slab of Al₀.₂₅Ga₀.₇₅N with Si₃N₄-covered polar faces, Al atom (bonded to 3 N at 1.76 to 1.89 Å; 2.2 Å from the defect's centre; 1.0 Å into the Al0.25Ga0.75N from the interface at the N face (000-1) of Al0.25Ga0.75N) at an N vacancy (charge +3; 3.3 Å into the Al0.25Ga0.75N from the interface at the N face (000-1) of Al0.25Ga0.75N) in a stack by r2SCAN ΔSCF on HSE06 geometries (remark: atoms' shifts narrowly missed their lab check; one small model of the interface; the frozen core made Al's shifts 12% off in test molecules; not converged with the cell's size) -> Al 2p CLS vs. the same atom with the defect absent 1.08 eV
subsurface interstitial N under the Mo/Si-terminated tetragonal MoSi2(110) surface, the most weakly bound atom of an adsorbed layer of 9.3 N atoms/nm² (5 per cell), with the others left on the surface, most stable site 2.15 to 4.3 Å deep by rev-vdW-DF2 (remark: the layer reconstructs the surface, and other reconstructions may be lower) -> ν_min(N) (lowest of 3 modes, fixed host) 454 cm-1, ν_mid(N) (middle of 3 modes, fixed host) 559 cm-1, highest of the three vibrational frequencies of N (host atoms fixed) 686 cm-1
polar orthorhombic (Pca21) Hf₀.₅Zr₀.₅O₂ with Ga on 12.5% of the cation sites and compensating vacancies on 3.12% of the O sites, (111) epitaxial film, biaxial strain of +2%, alloy modelled by one Hf₁₄Zr₁₄Ga₄O₆₂ SQS, spatially uniform switching via a tetragonal structure by HSE06 on r2SCAN+rVV10 geometries (remark: not checked against measurements; the polar phase is strongly distorted; the tetragonal structure is distorted; the reversed state isn't stable) -> barrier to the t-phase 9.2 meV per formula unit
polar orthorhombic hafnium dioxide (space group Pca2₁, #29), F_{O}–Al_{Hf} pair, charge -1, spin 1/2, on the O site with 3 Hf at a mean 2.10 Å, about C1 symmetry, nucleus: O with 4 Hf at 2.10 to 2.27 Å, 2.27 Å from the atom with the most spin by HSE06 (remark: this charge is never the stable one; the electron may be partly the host's own) -> integrated p spin density inside the atomic PAW sphere 0.025 electrons
H diffusion toward the bulk at the Mo(100) surface, 1.3 H/nm², most stable surface site → most stable subsurface site within the top 2.15 Å, no tunneling correction by RPBE + harmonic transition-state theory on rescaled rev-vdW-DF2 geometries and vibrations (remark: the same calculation in rev-vdW-DF2 missed its lab check; rough, as the saddle is mainly a motion of other atoms) -> lg(k/s⁻¹) at 200 °C -1.4, lg(k/s⁻¹) at 300 °C 1.1, lg(k/s⁻¹) at 400 °C 2.9
Ce-doped MgZnO₂ (Pmc2₁) with 3.12% of the Zn sites replaced by Ce (6.6×10²⁰ cm⁻³), neutral dopants arranged periodically in an ordered alloy, fixed undoped r2SCAN cell, without spin-orbit interaction by TASK on r2SCAN geometries (remark: not checked against measurements) -> mean energy of the lowest majority-spin Ce f level in the conduction band (above the valence band edge) 3.90 eV, bottom of the lowest majority-spin Ce f level in the conduction band (above the valence band edge) 3.90 eV, top of the lowest majority-spin Ce f level in the conduction band (above the valence band edge) 3.91 eV, filling of the lowest majority-spin Ce f level in the conduction band 100 %, share on Ce of the lowest majority-spin Ce f level in the conduction band 99 %
isolated Ni adatom on clean wurtzite ZnO(101̄0) by transition-state theory on PBEsol with r2SCAN+rVV10's prefactor (remark: the same calculation in r2SCAN+rVV10 missed its lab check on barriers; the adatom is metastable, as it's lower once it enters or rearranges the surface; assumes that the spin changes freely along the path) -> k_hop per path along the easiest direction (T = 25 °C) 4900 s⁻¹, k_hop per path along the easiest direction (T = 100 °C) 300000 s⁻¹, k_hop per path along the easiest direction (T = 250 °C) 3.4e+07 s⁻¹, k_hop per path along the easiest direction (T = 400 °C) 4.6e+08 s⁻¹
amorphous InZnO_x (In/Zn = 5/1), In atom (bonded to 5 O; 3.41 Å from the defect) at interstitial H (charge -1; as H on metal; nearest metals Zn at 1.8 Å, In at 2.0 Å, In at 3.3 Å, In at 3.3 Å and In at 3.4 Å) by r²SCAN (remark: such values missed their lab check, which had only other elements; a learned potential made the glass; usually not the lowest form at this charge) -> nuclear quadrupole interaction constant C_Q(¹¹⁵In) 225 MHz, asymmetry parameter η of the electric field gradient tensor 0.59
Mn monomer at an A step (square microfacet) on Re(0001) by r2SCAN+rVV10 (remark: this method missed its lab check on metal adatoms; functionals disagree on its spin) -> adatom binding energy at the foot of the step, relative to the free atom (negative if bound) -4.172 eV
oxygen vacancy with 2 nearby Hf replaced by 2 Y, near the interface of monoclinic HfO₂(001) with amorphous SiO₂, interface 1, 0.2 Å deep in the monoclinic HfO₂ by TASK (remark: one site in one model; a metastable level in HSE06; the defect moves or rebonds away from this site; involves a charge at which the stack's own anions bond to each other; the same calculation in HSE06 missed its lab check) -> ε(+2/+1) − E_VBM (monoclinic HfO₂) 0.75 eV
otherwise H-covered InN(0001), reaction H2O(g) + CH3* → OH* + CH4(g) (exchange with a surface group; the molecule's H atom bonds to the surface group's C atom, and the rest of the molecule stays on the surface) at a surface In atom, H on three top atoms in four, a neighbouring In bears H, 1.30 nm² cell by r2SCAN+rVV10 (remark: not checked against measurements) -> activation barrier relative to the adsorbed state 0.73 eV, TS energy vs. separated reactants -0.41 eV, reverse reaction barrier relative to the adsorbed product state 0.56 eV
(100)-oriented orthorhombic Hf₀.₅Zr₀.₅O₂ on amorphous SiO₂, O atom (bonded to 1 Si at 1.58 Å and 1 Hf at 2.06 Å with an angle of 99°; 6.6 Å from the defect's centre; 0.6 Å into the amorphous SiO2 from the interface) at an O vacancy with added H (charge +1; 0.4 Å into the orthorhombic Hf0.5Zr0.5O2 from the interface) in a stack by r2SCAN ΔSCF on HSE06 geometries (remark: atoms' shifts narrowly missed their lab check; one small model of the interface; the alloy is an ordered stand-in; includes a wider rearrangement of the stack; includes this model's interface dipole) -> O 1s core-level binding-energy shift relative to the mean line inside the defect-free orthorhombic Hf₀.₅Zr₀.₅O₂ -0.02 eV
amorphous InZnO_x (In/Zn = 1/2), In atom (bonded to 5 O; to 6 O without the defect; 2.50 Å from the defect) at an O vacancy (charge 0; the missing O was bonded to 2 In and 2 Zn; nearest metals In at 1.5 Å, Zn at 1.9 Å, Zn at 2.4 Å, In at 2.5 Å and Zn at 2.9 Å) by LAK on r2SCAN geometries (remark: such values missed their lab check, which had only other elements; a learned potential made the glass; includes a lasting rearrangement of the glass) -> nuclear quadrupole interaction constant C_Q(¹¹⁵In) 232 MHz
reaction SiH3N(CH3)2* → N(CH3)2* + SiH3* on Si-terminated TaSi2(10-12) precovered with 3.9 N(CH3)2 per nm², surface cell area 1.53 nm² by r2SCAN+rVV10//rev-vdW-DF2 (remark: the same calculation in rev-vdW-DF2 missed its lab check on clean surfaces' barriers; the barrier may be far too high, as the path may not begin at the reactant's lowest pose; the layer rearranges into a higher form than its reference, and a lower one may exist; a lower path, on which other bonds change too, may exist) -> transition-state energy relative to the gas-phase reactant 0.75 eV
rhombohedral platinum cobaltate (space group R3̄m, #166), delafossite structure, loaded in tension along [101̄0] with transverse and shear stresses relaxed by r²SCAN -> d(Co–O) of the most stretched bond at tensile strain ε = 0% 1.896 Å, d(Co–O) of the most stretched bond at tensile strain ε = 1% 1.903 Å, d(Co–O) of the most stretched bond at tensile strain ε = 2.5% 1.914 Å, d(Co–O) of the most stretched bond at tensile strain ε = 5% 1.935 Å, d(Co–O) of the most stretched bond at tensile strain ε = 7.5% 1.960 Å, d(Co–O) of the most stretched bond at tensile strain ε = 10% 1.988 Å
one Ca atom on free-standing monolayer InSe with one Se vacancy in the upper face, where it lands from above, in a periodic sheet of 63 atoms by r2SCAN+rVV10 -> E_HOMO − E_vac (atom side) -4.50 eV, absolute LUMO level on the vacuum scale, atom side -3.39 eV